{"formula": "Rb2CoI4", "sg": "P21/m", "xc": "DFT (PBE)", "density [g/cm3]": 3.77, "decomposition energy ΔEd (compound minus competing phases) [meV/atom]": 4, "cohesive energy [eV atom⁻¹]": 2.60, "measured": "density = 4.02 g/cm³ (Sr2GeS4 type, single crystal, measured density)"}
{"formula": "Ba2Al5Si3", "sg": "P4mm", "case": "no spin", "xc": "DFT (r2SCAN)", "density [g/cm3]": 3.61, "cohesive energy [eV atom⁻¹]": 3.91, "electronic density of states at the Fermi level N(EF) [per eV per atom]": 0.29}
{"formula": "LuCuS2", "sg": "P6_3mc, No. 186", "xc": "DFT (r2SCAN)", "density [g/cm3]": 6.48, "decomposition energy ΔEd (compound minus competing phases) [meV/atom]": -16, "cohesive energy [eV atom⁻¹]": 5.09}
{"formula": "TaCoSi", "sg": "Pnma", "xc": "DFT (r2SCAN)", "density [g/cm3]": 11.38, "decomposition energy ΔEd (compound minus competing phases) [meV/atom]": -121, "cohesive energy [eV atom⁻¹]": 6.46, "electronic density of states at the Fermi level N(EF) [per eV per atom]": 0.22}
{"formula": "clinopyroxene CaFeGe2O6", "xc": "r2SCAN+U", "density [g/cm3]": 4.60, "decomposition energy ΔEd (compound minus competing phases) [meV/atom]": 0}
{"formula": "NpVB4", "sg": "Cmmm", "case": "no spin", "xc": "DFT (r2SCAN)", "density [g/cm3]": 9.46, "cohesive energy [eV atom⁻¹]": 6.14, "electronic density of states at the Fermi level N(EF) [per eV per atom]": 1.324}
{"formula": "Cs2TiSe3", "sg": "C2/m, No. 12", "xc": "DFT (PBE)", "density [g/cm3]": 3.73, "cohesive energy [eV atom⁻¹]": 3.73}
{"formula": "YFe2Be2", "sg": "I4/mmm", "xc": "DFT (r2SCAN)", "density [g/cm3]": 5.26, "decomposition energy ΔEd (compound minus competing phases) [meV/atom]": 138, "cohesive energy [eV atom⁻¹]": 4.22, "electronic density of states at the Fermi level N(EF) [per eV per atom]": 0.55}
{"formula": "FeSeI", "sg": "P2_1/c, No. 14", "xc": "r2SCAN+rVV10", "density [g/cm3]": 4.80, "cohesive energy [eV atom⁻¹]": 3.31}
{"formula": "Tl2GaTa3O10", "sg": "P1", "xc": "DFT (r2SCAN)", "density [g/cm3]": 8.05, "decomposition energy ΔEd (compound minus competing phases) [meV/atom]": 54, "cohesive energy [eV atom⁻¹]": 6.21}
{"formula": "Ca3La8Ni8", "sg": "R-3m, No. 166", "xc": "DFT (r2SCAN)", "density [g/cm3]": 4.77, "decomposition energy ΔEd (compound minus competing phases) [meV/atom]": 73, "cohesive energy [eV atom⁻¹]": 4.09, "electronic density of states at the Fermi level N(EF) [per eV per atom]": 1.08}
{"formula": "Na4CoO4", "sg": "Cmcm, No. 63", "xc": "r2SCAN+U", "density [g/cm3]": 2.90, "measured": "Na4CoO4 (triclinic, P-1): density = 2.87 g/cm³ (directly measured, not X-ray density)"}